DFT results

At the optPBE-vdW level, AlZnTi (space group P-6m2) shows a DOS near E_F (about ±0.2 eV) of 0.491 states/eV per atom, a mean magnitude of the group velocity on the Fermi surface of 3.322 10⁵ m/s, an orientationally averaged unscreened plasma frequency of 3.141 eV, an intraband plasma energy for polarisation parallel to the basal plane of 1.985 eV, an ω_p ∥ c of 4.661 eV and a ⟨ρλ⟩ (orientational average) of 18.89 10⁻¹⁶ Ω m².
At the DFT-PBEsol level, Li2HF (space group C2/m) shows an electron effective mass m* of 0.70 m0.
At the r2SCAN+SOC level, ScPt2Sn (space group I4/mmm) shows an enthalpy of formation of -0.89 eV/atom.
According to DFT-PBEsol, ZrNbMo (space group I4mm) has a bulk resistivity × MFP, c direction of 11.44 10⁻¹⁶ Ω m².